First-principles data

Q: What does r2SCAN+rVV10 give for the reaction N-[C3H7Cl2Si]* + HfCl4 → N-HfCl3* + [C3H7Cl2Si]Cl at a full inhibitor layer of trichloro(propyl)silane (bound by Si(nPr)Cl3 + H* → SiC3H7Cl2* + HCl; 2.6 per nm²), less one molecule per cell, on amorphous Si3N4 with 4.3 NH2 and 4.3 NH per nm² (1.16 nm² cell) (remark: an unconfirmed saddle; one patch of a glass that a learned potential made; the slab has a lower form)?
A: The Bader net atomic charge of the reacting N at the saddle point is -2.19 e, the Bader net atomic charge of the reacting Si at the saddle point is 2.89 e, the Bader net atomic charge of the reacting Hf at the saddle point is 2.50 e and the Bader net atomic charge of the reacting Cl at the saddle point is -0.77 e.